r2SCAN+U+rVV10 shifted to the HSE06 gap predicts that Ca3MnBr2Cl6 (C2/m) has a refractive index at 589 nm at 27° to the c axis of 1.74, a refractive index nb at 589 nm of 1.76 and a refractive index at 589 nm in a direction 24° from the a axis of 1.77.
r2SCAN+U predicts that SrPu(BO3)2 (R-3, No. 148) has a magnetisation μ0M of 0.35 T.
r²SCAN gives TaV6W5 (Immm) an interband ε2 at 3 eV of 21 and an interband ε2 at 5 eV of 24.
r2SCAN+rVV10 gives C14H12O5S (P-1, No. 2) an energy separation between the two highest valence bands of 0.15 eV.
r2SCAN+rVV10 predicts that C6H12CoN8O8 (P-1) has a number of 3d electrons per cobalt atom in filled states of 7.2, a band center ε_3d − E_VBM of occupied Co states of -1.84 eV, a number of 2p electrons per carbon atom in filled states of 2.2, a band center ε_2p − E_VBM of occupied C states of -5.47 eV, a number of 2p electrons per oxygen atom in filled states of 4.7 and a band center ε_2p − E_VBM of occupied O states of -4.78 eV.
r²SCAN predicts that Ca3SiO (Pm-3m, No. 221) has a band-gap shift per unit pressure of -25.2 meV/GPa, a theoretical volume deformation potential of the band gap aV of 1.67 eV, a theoretical derivative of the smallest direct gap with respect to ln V of 1.67 eV and a bulk modulus B of 66.0 GPa.
r²SCAN gives Ba3Sr2 (R-3m) a logarithmic volume derivative of the magnetic moment of 0.37 and a bulk modulus B of 9.2 GPa.
r²SCAN gives Sc9ZrAl2 (P4/mmm, No. 123) a shortest Sc–Sc bond length of 3.12 Å, a shortest Sc–Al bond length of 3.15 Å and a shortest Sc–Zr bond length of 3.18 Å.
r2SCAN+rVV10 predicts that NbBi2 (C2/m, No. 12) has an interband ε2 at 3 eV of 27 and an interband ε2 at 5 eV of 11.
r²SCAN predicts that Gd2RuGa6 (Fm-3m) has a number of 5d electrons per gadolinium atom in filled states of 2.3, a centroid of the occupied Gd 5d PDOS (EF = 0) of -2.72 eV, a number of 4f electrons per gadolinium atom in filled states of 7.0, a centroid of the occupied Gd 4f PDOS (EF = 0) of -5.45 eV, a number of 4d electrons per ruthenium atom in filled states of 7.5 and a centroid of the occupied Ru 4d PDOS (EF = 0) of -2.20 eV.
r²SCAN gives Gd3AlVS7 (P63, No. 173) a largest sphere-integrated spin magnetisation of 6.98 μB, an avg. spin splitting (VBM − 1 eV to VBM) of 0.005 eV, an average spin splitting in the lowest 1 eV of unoccupied states of 0.006 eV and an energy of the most stable non-altermagnetic spin configuration with respect to the most stable altermagnetic one of 0.0 meV per magnetic atom.
r²SCAN predicts that Mg2Cu4Zn3 (C2/m, No. 12) has a resistivity–mean free path product along the worst axis of 10.5 ×10⁻¹⁶ Ω m².